Simulation summary

At the DFT (r2SCAN) level, an In atom (bonded to 6 O; 3.90 Å from the defect) at an O vacancy holding two H (charge +2; as one H on metal and a hydroxyl; the missing O was bonded to 4 In; nearest metals In at 2.0 Å, In at 2.3 Å, In at 2.4 Å, In at 3.0 Å and In at 3.7 Å) in amorphous In2O3 (remark: not checked against measurements; a learned potential made the glass; without the cell's charged background, about 0.2 eV higher per unit of positive charge; with the core hole its sign may differ) shows an initial-state In 1s binding-energy shift (relative to its element's mean in the defect-free film) of -0.42 eV and an initial-state In 1s binding-energy shift (relative to the same atom without the defect) of 0.17 eV.

At the DFT (r2SCAN) level, an In atom (with a share of the trapped electrons; neighbours O at 2.12, 2.18, 2.26 and 2.31 Å; nearest metal In at 2.84 Å; 2.08 Å from the defect) at an O vacancy (charge 0; the missing O was bonded to 2 In, 1 Ga and 1 Zn; nearest metals In at 2.0 Å, In at 2.1 Å, Ga at 2.4 Å, Zn at 2.4 Å and In at 3.2 Å) in amorphous InGaZnO4 (remark: not checked against measurements; a learned potential made the glass; with the core hole its sign may differ) shows an initial-state In 1s binding-energy shift (relative to its element's mean in the defect-free film) of 0.18 eV and an initial-state In 1s binding-energy shift (relative to the same atom without the defect) of 0.31 eV.

At the DFT (r2SCAN) level, an In atom (bonded to 5 O; 3.74 Å from the defect) at an O vacancy holding one H (charge -1; as H on metal; the missing O was bonded to 2 In and 2 Zn; nearest metals Ga at 1.6 Å, In at 1.6 Å, Zn at 2.1 Å, Ga at 3.2 Å and Zn at 3.4 Å) in a-InGaZnO (In:Ga:Zn = 3:1:1) (remark: not checked against measurements; a learned potential made the glass; it may ionize in a larger cell; metals trap two of the electrons, and in HSE06 such forms are almost never as stable as charge +1; without the cell's charged background, about 0.2 eV higher per unit of positive charge; with the core hole its sign may differ) shows an initial-state In 1s binding-energy shift (relative to its element's mean in the defect-free film) of -0.18 eV and an initial-state In 1s binding-energy shift (relative to the same atom without the defect) of -0.02 eV.

According to DFT (r2SCAN), an In atom (bonded to 5 O; 3.38 Å from the defect) at interstitial H (charge -1; as a hydroxyl; nearest metals Zn at 2.4 Å, Zn at 2.4 Å, Zn at 2.6 Å, Zn at 2.8 Å and Zn at 2.9 Å) in non-crystalline In-Zn oxide of metal composition In:Zn = 1:5 (remark: not checked against measurements; a learned potential made the glass; it may ionize in a larger cell; metals trap two of the electrons, and in HSE06 such forms are almost never as stable as charge +1; includes a lasting rearrangement of the glass; without the cell's charged background, about 0.2 eV higher per unit of positive charge; with the core hole its sign may differ) has an initial-state In 1s binding-energy shift (relative to its element's mean in the defect-free film) of 0.19 eV and an initial-state In 1s binding-energy shift (relative to the same atom without the defect) of 0.01 eV.

According to DFT (r2SCAN), an In atom (bonded to 6 O; 3.76 Å from the defect) at an O vacancy holding two H (charge 0; as two H on metals; the missing O was bonded to 2 In and 1 Zn; nearest metals Zn at 1.9 Å, In at 2.0 Å, In at 2.1 Å, In at 3.1 Å and In at 3.4 Å) in non-crystalline In-Zn oxide of metal composition In:Zn = 1:1 (remark: not checked against measurements; a learned potential made the glass; includes a lasting rearrangement of the glass; with the core hole its sign may differ) has an initial-state In 1s binding-energy shift (relative to its element's mean in the defect-free film) of -0.36 eV and an initial-state In 1s binding-energy shift (relative to the same atom without the defect) of 0.01 eV.

According to DFT (r2SCAN), an In atom (bonded to 5 O; to 6 O without the defect; 2.46 Å from the defect) at an O vacancy holding one H (charge +1; as H on metal; the missing O was bonded to 2 In and 2 Ga; nearest metals Ga at 1.8 Å, Ga at 2.1 Å, In at 2.5 Å, In at 2.5 Å and Zn at 3.2 Å) in a-InGaZnO (In:Ga:Zn = 4:2:3) (remark: not checked against measurements; a learned potential made the glass; without the cell's charged background, about 0.2 eV higher per unit of positive charge; with the core hole its sign may differ) has an initial-state In 1s binding-energy shift (relative to its element's mean in the defect-free film) of -0.13 eV and an initial-state In 1s binding-energy shift (relative to the same atom without the defect) of 0.03 eV.

According to DFT (r2SCAN), an In atom (bonded to 6 O; 3.84 Å from the defect) at interstitial H (charge -1; as H on metal; nearest metals Ga at 1.6 Å, In at 2.1 Å, Ga at 2.9 Å, Ga at 3.3 Å and Ga at 3.7 Å) in a-InGaZnO (In:Ga:Zn = 2:1:1) (remark: not checked against measurements; a learned potential made the glass; usually not the lowest form at this charge; includes a lasting rearrangement of the glass; without the cell's charged background, about 0.2 eV higher per unit of positive charge; with the core hole its sign may differ) has an initial-state In 1s binding-energy shift (relative to its element's mean in the defect-free film) of 0.37 eV and an initial-state In 1s binding-energy shift (relative to the same atom without the defect) of 0.02 eV.

At the DFT (r2SCAN) level, an In atom (bonded to 6 O; 3.03 Å from the defect) at interstitial H (charge -1; as H on metal; nearest metals In at 1.8 Å, In at 2.1 Å, Ga at 2.9 Å, In at 3.0 Å and Ga at 3.4 Å) in a-InGaZnO (In:Ga:Zn = 2:3:1) (remark: not checked against measurements; a learned potential made the glass; usually not the lowest form at this charge; without the cell's charged background, about 0.2 eV higher per unit of positive charge; with the core hole its sign may differ) shows an initial-state In 1s binding-energy shift (relative to its element's mean in the defect-free film) of -0.15 eV and an initial-state In 1s binding-energy shift (relative to the same atom without the defect) of -0.32 eV.

At the DFT (r2SCAN) level, an In atom (bonded to 6 O; 3.23 Å from the defect) at interstitial H (charge -1; as H on metal; nearest metals Zn at 1.7 Å, Zn at 1.7 Å, Zn at 1.8 Å, Zn at 2.8 Å and In at 3.2 Å) in non-crystalline In-Zn oxide of metal composition In:Zn = 1:2 (remark: not checked against measurements; a learned potential made the glass; it may ionize in a larger cell; usually not the lowest form at this charge; without the cell's charged background, about 0.2 eV higher per unit of positive charge; with the core hole its sign may differ) shows an initial-state In 1s binding-energy shift (relative to its element's mean in the defect-free film) of -0.19 eV and an initial-state In 1s binding-energy shift (relative to the same atom without the defect) of -0.06 eV.

According to DFT (r2SCAN), an In atom (neighbours O at 2.03, 2.17, 2.26 and 2.32 Å; H at 1.76 Å; nearest metal Zn at 3.38 Å; 1.76 Å from the defect) at an O vacancy holding one H (charge -1; as H on metal; the missing O was bonded to 2 In, 1 Ga and 1 Zn; nearest metals In at 2.0 Å, Zn at 2.0 Å, Ga at 2.5 Å, In at 2.6 Å and Zn at 3.1 Å) in a-InGaZnO (In:Ga:Zn = 1:3:6) (remark: not checked against measurements; a learned potential made the glass; the structure isn't a minimum in HSE06; metals trap two of the electrons, and in HSE06 such forms are almost never as stable as charge +1; includes a lasting rearrangement of the glass; without the cell's charged background, about 0.2 eV higher per unit of positive charge; with the core hole its sign may differ) has an initial-state In 1s binding-energy shift (relative to its element's mean in the defect-free film) of 0.28 eV and an initial-state In 1s binding-energy shift (relative to the same atom without the defect) of -0.17 eV.

According to DFT (r2SCAN), an In atom (bonded to 5 O; 3.41 Å from the defect) at an O vacancy (charge 0; the missing O was bonded to 4 In; nearest metals In at 1.9 Å, In at 2.1 Å, In at 2.3 Å, In at 2.3 Å and In at 3.4 Å) in a-InGaZnO (In:Ga:Zn = 10:1:1) (remark: not checked against measurements; a learned potential made the glass; with the core hole its sign may differ) has an initial-state In 1s binding-energy shift (relative to its element's mean in the defect-free film) of 0.25 eV and an initial-state In 1s binding-energy shift (relative to the same atom without the defect) of -0.06 eV.

According to DFT (r2SCAN), an In atom (bonded to 6 O; 3.72 Å from the defect) at an O vacancy holding one H (charge +1; as H on metal; the missing O was bonded to 4 Zn; nearest metals Zn at 1.7 Å, Zn at 2.0 Å, Zn at 2.4 Å, Zn at 2.6 Å and Zn at 3.4 Å) in non-crystalline In-Zn oxide of metal composition In:Zn = 1:3 (remark: not checked against measurements; a learned potential made the glass; includes a lasting rearrangement of the glass; without the cell's charged background, about 0.2 eV higher per unit of positive charge; with the core hole its sign may differ) has an initial-state In 1s binding-energy shift (relative to its element's mean in the defect-free film) of -0.04 eV and an initial-state In 1s binding-energy shift (relative to the same atom without the defect) of 0.16 eV.

According to DFT (r2SCAN), an In atom (bonded to 5 O; 3.52 Å from the defect) at an O vacancy (charge +2; the missing O was bonded to 1 In and 2 Ga; nearest metals Ga at 2.0 Å, In at 2.4 Å, Ga at 2.6 Å, Zn at 2.6 Å and In at 3.2 Å) in amorphous In-Ga-Zn oxide (In:Ga:Zn = 1:2:1) (remark: not checked against measurements; a learned potential made the glass; includes a lasting rearrangement of the glass; without the cell's charged background, about 0.2 eV higher per unit of positive charge; with the core hole its sign may differ) has an initial-state In 1s binding-energy shift (relative to its element's mean in the defect-free film) of 0.27 eV and an initial-state In 1s binding-energy shift (relative to the same atom without the defect) of -0.01 eV.

According to DFT (r2SCAN), an In atom (neighbours O at 2.05, 2.05, 2.11, 2.24 and 2.35 Å; nearest metal Zn at 3.17 Å) in a-InGaZnO (In:Ga:Zn = 1:3:2) (no defects, quench #4) (remark: not checked against measurements; a learned potential made the glass) has an initial-state In 1s binding-energy shift (relative to its element's mean in the defect-free film) of 0.07 eV.

At the DFT (r2SCAN) level, an In atom (bonded to 6 O; 3.80 Å from the defect) at an O vacancy holding one H (charge +1; as H on metal; the missing O was bonded to 3 In and 1 Ga; nearest metals Ga at 1.8 Å, In at 2.3 Å, In at 2.4 Å, Ga at 3.2 Å and In at 3.3 Å) in non-crystalline In-Ga oxide of metal composition In:Ga = 1:1 (remark: not checked against measurements; a learned potential made the glass; without the cell's charged background, about 0.2 eV higher per unit of positive charge; with the core hole its sign may differ) shows an initial-state In 1s binding-energy shift (relative to its element's mean in the defect-free film) of 0.21 eV and an initial-state In 1s binding-energy shift (relative to the same atom without the defect) of 0.27 eV.

At the DFT (r2SCAN) level, an In atom (bonded to 5 O; 3.62 Å from the defect) at an O vacancy holding two H (charge 0; as two H on metals; the missing O was bonded to 3 In and 1 Zn; nearest metals In at 2.1 Å, In at 2.1 Å, In at 2.1 Å, In at 3.3 Å and In at 3.8 Å) in a-InGaZnO (In:Ga:Zn = 4:1:1) (remark: not checked against measurements; a learned potential made the glass; includes a lasting rearrangement of the glass; with the core hole its sign may differ) shows an initial-state In 1s binding-energy shift (relative to its element's mean in the defect-free film) of -0.18 eV and an initial-state In 1s binding-energy shift (relative to the same atom without the defect) of 0.23 eV.

According to DFT (r2SCAN), an In atom (bonded to 5 O; 3.25 Å from the defect) at interstitial H (charge -1; as a hydroxyl; nearest metals Ga at 2.3 Å, In at 2.7 Å, Ga at 2.9 Å, In at 2.9 Å and Ga at 2.9 Å) in a-InGaZnO (In:Ga:Zn = 2:2:1) (remark: not checked against measurements; a learned potential made the glass; metals trap two of the electrons, and in HSE06 such forms are almost never as stable as charge +1; without the cell's charged background, about 0.2 eV higher per unit of positive charge; with the core hole its sign may differ) has an initial-state In 1s binding-energy shift (relative to its element's mean in the defect-free film) of 0.12 eV and an initial-state In 1s binding-energy shift (relative to the same atom without the defect) of -0.04 eV.

At the DFT (r2SCAN) level, an In atom (bonded to 6 O; 3.02 Å from the defect) at interstitial H (charge +1; as a hydroxyl; nearest metals In at 2.5 Å, In at 2.5 Å, In at 3.0 Å, In at 3.0 Å and In at 3.0 Å) in amorphous In-Ga-Zn oxide (In:Ga:Zn = 5:1:3) (remark: not checked against measurements; a learned potential made the glass; without the cell's charged background, about 0.2 eV higher per unit of positive charge; with the core hole its sign may differ) shows an initial-state In 1s binding-energy shift (relative to its element's mean in the defect-free film) of -0.22 eV and an initial-state In 1s binding-energy shift (relative to the same atom without the defect) of -0.01 eV.

At the DFT (r2SCAN) level, an In atom (with a share of the trapped electrons; neighbours O at 2.14, 2.20, 2.31 and 2.34 Å; nearest metal Zn at 2.75 Å; 1.69 Å from the defect) at an O vacancy holding one H (charge -1; as H on metal; the missing O was bonded to 2 In and 2 Zn; nearest metals In at 1.7 Å, Zn at 1.9 Å, Zn at 2.0 Å, Zn at 2.6 Å and Zn at 3.3 Å) in a-InGaZnO (In:Ga:Zn = 1:1:2) (remark: not checked against measurements; a learned potential made the glass; it may ionize in a larger cell; metals trap two of the electrons, and in HSE06 such forms are almost never as stable as charge +1; includes a lasting rearrangement of the glass; without the cell's charged background, about 0.2 eV higher per unit of positive charge; with the core hole its sign may differ) shows an initial-state In 1s binding-energy shift (relative to its element's mean in the defect-free film) of 0.38 eV and an initial-state In 1s binding-energy shift (relative to the same atom without the defect) of 0.05 eV.

At the DFT (r2SCAN) level, an In atom (neighbours O at 2.12, 2.16, 2.18, 2.19, 2.22 and 2.26 Å; nearest metal In at 2.98 Å) in non-crystalline In-Zn oxide of metal composition In:Zn = 5:1 (no defects, quench #1) (remark: not checked against measurements; a learned potential made the glass) shows an initial-state In 1s binding-energy shift (relative to its element's mean in the defect-free film) of 0.01 eV.

At the DFT (r2SCAN) level, an In atom (with a share of the trapped electrons; neighbours O at 2.21, 2.28, 2.32 and 2.48 Å; nearest metal Ga at 2.95 Å; 1.77 Å from the defect) at an O vacancy (charge 0; the missing O was bonded to 2 In and 2 Ga; nearest metals Ga at 1.8 Å, In at 1.8 Å, Ga at 2.2 Å, In at 2.8 Å and Ga at 3.5 Å) in non-crystalline In-Ga oxide of metal composition In:Ga = 1:2 (remark: not checked against measurements; a learned potential made the glass; includes a lasting rearrangement of the glass; with the core hole its sign may differ) shows an initial-state In 1s binding-energy shift (relative to its element's mean in the defect-free film) of 0.01 eV and an initial-state In 1s binding-energy shift (relative to the same atom without the defect) of -0.24 eV.